Computed values

gaseous W(NH2)Cl4 | ωB97X-D3(BJ) | permanent dipole moment 2.42 D
gaseous NbO2Br, name: bromodioxoniobium | ωB97M-V without VV10//ωB97X-D3(BJ) | total dipole moment 4.02 D
gaseous Sn(C10H21N2)(hmds) (C10H21N2 has SMILES CC(C)(C)N=CC[N-]C(C)(C)C), from the crystal with space group P-1, 2 formula units per primitive cell, an ordered model of a disordered crystal | rev-vdW-DF2 | total dipole moment 4.97 D | Sn-N bond length (avg.) 2.227 Å
gaseous Hf(NH2)2(NMe2), name: diamido(dimethylamido)hafnium | ωB97M-V without VV10//ωB97X-D3(BJ) | total dipole moment 0.20 D